First-principles data

Compound & Case & Functional & Remark & Result \\
\hline
silanol-terminated SiO2(101) in the α-cristobalite structure, αOH = 4.9 OH/nm² (single silanols only) & reaction O-H* + GaEt3 → O-GaEt2* + C2H6 (first ligand exchange), 1.63 nm² surface cell & ωB97M-V//r²SCAN+rVV10 & not checked against measurements & adsorption energy before reaction (negative if bound) -1.01 eV; reaction energy (from the separated reactants to the separated products) -1.48 eV; reaction energy (from the separated reactants to the separated products, at the best site found) -1.93 eV; reaction energy (from the separated reactants to the adsorbed products, before desorption) -1.87 eV; desorption energy of the gaseous product 0.39 eV \\
Si(100)-(2×1) passivated with one Br per dimer atom (two per dimer) & etch step (*Si)2SiBr2 + Br(g) → (*Si)SiBr3 + *Si• (Br• breaking the Si-Si back bond; once the site has reacted with 1 Br2), 1.18 nm² surface cell & HSE06-D3(BJ)//r²SCAN+rVV10 with a ωB97M-V cluster correction & not checked against measurements; includes the strain of a crowded layer; its electronic state is in doubt; one ligand starts as a bridge to another atom; other bonds change too; without the halogen atom's spin-orbit coupling & adsorption energy before reaction (negative if bound) -0.33 eV \\
H-terminated InP(001)-(2×2) & reaction Ga(C2H5)3(g) + H* → Ga(C2H5)2* + C2H6(g) (exchange with a surface group; the molecule's C atom bonds to the surface group's H atom, and the rest of the molecule stays on the surface) at a surface P atom, one H per dimer, 1.39 nm² cell & rev-vdW-DF2//r²SCAN+rVV10 & not checked against measurements & adsorption energy before reaction (negative if bound) -1.11 eV; reaction energy (from the separated reactants to the separated products) -1.53 eV; reaction energy (from the separated reactants to the adsorbed products, before desorption) -1.39 eV \\
clean (010) facet of α-MoO3 & ligand transfer O* + SOCl2 → O-SOCl* + Cl*, which hands Cl to a top Mo atom (originally bonded to 6 O), 1.29 nm² surface cell & HSE06-D3(BJ)//r²SCAN+rVV10 & not checked against measurements; the slab may be too thin & adsorption energy before reaction (negative if bound) -0.32 eV; reaction energy (from the separated reactants to the product) 1.43 eV \\
otherwise hydrogen-covered silicon (001)-(2×1) surface & reaction GeCl4(g) → GeCl3* + Cl* (dissociative adsorption) at the two atoms of one dimer (bare Ge and bare Ge), 2.36 nm² surface cell & RPBE//r²SCAN+rVV10 & not checked against measurements & adsorption energy before reaction (negative if bound) 0.21 eV; reaction energy (from the separated reactants to the product) -1.40 eV \\
chlorinated monoclinic HfO2(-111) bearing 2.3 terminal Cl nm⁻² and 6.9 bridging Cl nm⁻² & etch step *HfCl2 + HCl(g) → *HfCl2-Cl + H (on 1 O) (HCl splitting its H-Cl bond), at a site where one Hf atom starts bonded to O at 1.98, O at 2.03, O at 2.06, O at 2.17, O at 2.31, Cl at 2.42, Cl at 2.73 Å, 1.31 nm² cell & ωB97M-V//r²SCAN+rVV10 & not checked against measurements; includes the strain of a crowded layer & adsorption energy before reaction (negative if bound) -0.28 eV; reaction energy (from the separated reactants to the product) 1.80 eV \\
Ge(100)-(2×1), with one Cl on each dimer atom & etch step (*Ge)GeCl3 + Cl(g) → *Ge• + GeCl4(g) (Cl• breaking the last Ge-Ge back bond; once the site has reacted with 2 Cl2), 1.28 nm² cell & HSE06-D3(BJ)//r²SCAN+rVV10 & not checked against measurements; includes the strain of a crowded layer; without the halogen atom's spin-orbit coupling & adsorption energy before reaction (negative if bound) -0.26 eV; reaction energy (from the separated reactants to the separated products) -3.04 eV; reaction energy (from the separated reactants to the adsorbed products, before desorption) -3.47 eV \\
otherwise H-covered (11-20) surface of 4H-SiC & reaction SiH2Cl2(g) → SiHCl2* + H* (dissociative adsorption; SiHCl2 goes to the C atom and H to the Si atom) at two bonded surface atoms (bare Si and bare C), 1.07 nm² surface cell & r²SCAN+rVV10 & not checked against measurements & adsorption energy before reaction (negative if bound) -0.50 eV; reaction energy (from the separated reactants to the product) -2.46 eV \\
(0001) face of beta-Si3N4 carrying 6.0 NH2 and 6.0 NH groups per square nanometer & etch step (*N)2(*NH)Si(OH) + HCl(g) → (*N)2SiCl(OH)···*NH2 (HCl adding across the Si-N back bond (to *NH)), 1.50 nm² surface cell & r²SCAN+rVV10 & not checked against measurements & adsorption energy before reaction (negative if bound) -0.60 eV \\
amorphous InGaZnO4 with a surface OH concentration of 6.9 per nm² & reaction O-Si(OEt)3* + H2O → O-Si(OH)(OEt)2* + EtOH (co-reactant's ligand exchange; following O-H* + Si(OEt)4 → O-Si(OEt)3* + EtOH; the grafted Si is bonded to one O of the surface), 1.16 nm² surface cell & ωB97M-V//r²SCAN+rVV10 & not checked against measurements; one patch of a glass that a learned potential made & adsorption energy before reaction (negative if bound) -0.93 eV; reaction energy (from the separated reactants to the separated products) 0.25 eV; reaction energy (from the separated reactants to the separated products, at the best site found) 0.15 eV; reaction energy (from the separated reactants to the adsorbed products, before desorption) -0.50 eV; desorption energy of the gaseous product 0.74 eV \\
m-ZrO2(-111), clean surface & ligand transfer O* + Hacnac → O-H* + acnac* (acnac = 4-iminopent-2-en-2-olate), which hands acnac to a top Zr atom (originally bonded to 6 O), 1.33 nm² surface cell & HSE06-D3(BJ)//r²SCAN+rVV10 & not checked against measurements & adsorption energy before reaction (negative if bound) -2.14 eV; reaction energy (from the separated reactants to the product) -2.16 eV; reaction energy (from the separated reactants to the product, in the surface's lowest form found) -2.46 eV \\
bare GaN(10-10) & etch step Cl2(g) → Cl (on 1 Ga and 1 N) + Cl (on 1 Ga) (Cl2 breaking its Cl-Cl bond), 0.99 nm² cell & r²SCAN+rVV10 & not checked against measurements & adsorption energy before reaction (negative if bound) -0.91 eV; reaction energy (from the separated reactants to the product) -2.52 eV \\